NbMo2CrN4 (P3m1), P3m1 order with 4% unlike pairs
functional: LAK
remark: doubtful: it includes the strain energy of another functional's geometry
energy relative to the P3m1 order with 9% unlike pairs: -1.348 meV/atom